With r²SCAN+D3(BJ)-ATM, we obtain for AgSSeY in Cmm2, no. 35 (+0.75% uniaxial strain parallel to [010]) a lowest optical-branch frequency at the BZ center (negative for an imaginary mode) of 33.55 cm-1.

Calculations on Al4PAs2Sb in I-42m with HSE06 yield a lowest optical-branch frequency at the BZ center (negative for an imaginary mode) of 96.05 cm-1.

With MACE-MPA-0 (machine-learned potential), we obtain for NbV4W in F-43m a lowest optical-branch frequency at the BZ center (negative for an imaginary mode) of 134.6 cm-1.

With r²SCAN, we obtain for Ge2Ni2Zr in I4/mmm, no. 139 a lowest optical-branch frequency at the BZ center (negative for an imaginary mode) of 110.1 cm-1, a phonon resistivity ρph perpendicular to c at T = 300 K of 24.39 μΩ·cm, a phonon-limited electrical resistivity ρc at 300 K of 13.02 μΩ·cm, a λe-ph of 0.381 and an electron mean free path at 300 K of 6.237 nm.

Calculations on ScIn2AlN4 in C2/m with PBEsol yield a lowest optical-branch frequency at the BZ center (negative for an imaginary mode) of 129.0 cm-1, an average electronic part of the relative permittivity of 8.512 and a direction-averaged n(0) of 2.917.

Calculations on SiC in I212121 (+0.5% biaxial strain in the (001) plane) with PBEsol yield a lowest optical-branch frequency at the BZ center (negative for an imaginary mode) of 222.8 cm-1.

Calculations on AlN3Sc2 in Immm, no. 71 (pressurized to 5 GPa) with r²SCAN yield a lowest optical-branch frequency at the BZ center (negative for an imaginary mode) of 102.3 cm-1.

With HSE06, we obtain for GaSiTi in Cmcm, no. 63 (pressurized to 6 GPa) a lowest optical-branch frequency at the BZ center (negative for an imaginary mode) of 119.1 cm-1.